DFT-r2SCAN run on Sr(IO3)2 (P21) finished: density = 5.07 g/cm^3, decomposition energy ΔEd (compound minus competing phases) = 44 meV atom⁻¹, atomisation energy per atom = 3.46 eV atom⁻¹; vs measured: Sr(IO3)2 (P-1): density 5.04 g/cm³
DFT-PBEsol run on WRePt (P-6m2), wavelength: 633, thickness: 10 finished: average C_abs/V of a small sphere in water (λ = 700–1350 nm) = 3.3 μm² per μm³, ⟨ε2^inter⟩ (λ = 800–2500 nm) = 58.4